Calculated properties

When Ga₄CdAs₄Se (R3m) (ε_[11-20] = +2%, uniaxial) is calculated with CHGNet 0.3.0+D3(BJ) (machine-learned potential), the energy relative to the unstrained structure is 0.312 meV atom⁻¹ and the axial stress under uniaxial loading (tensile positive) is 0.301 GPa.